NiGe, (10-10) surface slab, thickness of about 10 Å, with substitution of the outermost Ni by Co by DFT-PBEsol → density of states within about 0.2 eV of the Fermi level 0.752 states/eV per atom
UIr2Ge2 (space group P4/nmm), (100) surface, 4.1 Å film by DFT-r2SCAN (remark: not the ground state) → density of states within about 0.2 eV of the Fermi level 0.555 states/eV per atom, spin polarisation near the Fermi level 16.84 %, largest spin moment on one atom 2.066 μB
SnSi3CGe3 (space group R3m), (11-20) surface, 5.7 Å slab by DFT (LDA) → density of states within about 0.2 eV of the Fermi level 0.467 states/eV per atom
NiS2 (space group Pnnm), (100) surface, 4.5 Å slab by SOGGA → density of states within about 0.2 eV of the Fermi level 0.744 states/eV per atom
TiNiAl2 (space group Cmcm), (001) surface, 12.5 Å film by DFT-PBEsol → density of states within about 0.2 eV of the Fermi level 0.798 states/eV per atom
V7Si (space group I4/mmm) by DFT-HSE06 → density of states within about 0.2 eV of the Fermi level 0.890 states/eV per atom
PtTa (space group P4/nmm) by DFT-HSE06 → density of states within about 0.2 eV of the Fermi level 0.323 states/eV per atom, mean Fermi velocity 7.410 10⁵ m/s
Zr2Te (space group C2/m), (100) surface, 7.6 Å film by DFT-HSE06 → density of states within about 0.2 eV of the Fermi level 0.778 states/eV per atom
ZrHf2Mg (space group P4mm), (110) surface, 6.6 Å slab by r2SCAN+SOC → density of states within about 0.2 eV of the Fermi level 1.257 states/eV per atom
Hf3ZrC2Sn2 (space group P3m1), (11-20) surface, 8.3 Å slab by DFT-r2SCAN → density of states within about 0.2 eV of the Fermi level 0.478 states/eV per atom
Au2InSb (space group P-6m2) by DFT-HSE06 → density of states within about 0.2 eV of the Fermi level 0.278 states/eV per atom, mean Fermi velocity 11.22 10⁵ m/s
Au2Yb (space group I4/mmm), (110) surface, 7.8 Å slab by DFT-r2SCAN (remark: doubtful) → density of states within about 0.2 eV of the Fermi level 4.134 states/eV per atom